DFT results

[r²SCAN+U] LiPbCeBr6 in #163: site moments (Ce) = 1.01 μB
[DFT (r2SCAN)] ordered Hf0.5Zr1.5Ni in #42: bulk modulus = 128 GPa